DFT results

With GGA-PBEsol, we obtain for As3Ga2In4N3 (space group P-4m2) a lowest optical phonon at the zone centre (negative if imaginary) of 28.08 cm⁻¹.
Calculations on C2CoPu (space group Amm2) (+2.25% (001) biaxial strain) with r²SCAN (remark: doubtful) yield a lowest optical phonon at the zone centre (negative if imaginary) of 139.8 cm⁻¹.
With GGA-PBEsol, we obtain for BaIn4GeSi2 (space group P4/mmm) a lowest optical phonon at the zone centre (negative if imaginary) of 46.04 cm⁻¹.
Calculations on Ag5Ni4 (space group I4/mmm) with EAM (force field) yield a lowest optical phonon at the zone centre (negative if imaginary) of 70.48 cm⁻¹.